DFT results

Cd$_8$HgAu$_2$La [I4$_1$/amd, tetragonal] by r2SCAN meta-GGA → density 10.35 g/cm^3, formation energy ΔE$_{cp}$ relative to the most competing phases 35 meV/atom, E$_{coh}$ per atom 1.90 eV/atom, electronic density of states at the Fermi level N(E$_F$) 0.28 per eV per atom
vanadium pentoxide (V$_2$O$_5$) [P4/n, tetragonal] by r2SCAN+D4 → density 3.51 g/cm^3, formation energy ΔE$_{cp}$ relative to the most competing phases -67 meV/atom [measured: V2O5 (Pmmn): density 3.357 g/cm³]
Zr$_{11}$Lu$_2$C$_{12}$ [R-3m, rhombohedral] by r2SCAN meta-GGA → density 7.16 g/cm^3, formation energy ΔE$_{cp}$ relative to the most competing phases 0 meV/atom, E$_{coh}$ per atom 7.45 eV/atom, electronic density of states at the Fermi level N(E$_F$) 0.19 per eV per atom
Nb$_4$CuLa$_{11}$O$_{28}$ [P1, triclinic] by r2SCAN meta-GGA → density 6.18 g/cm^3, formation energy ΔE$_{cp}$ relative to the most competing phases 44 meV/atom, E$_{coh}$ per atom 6.83 eV/atom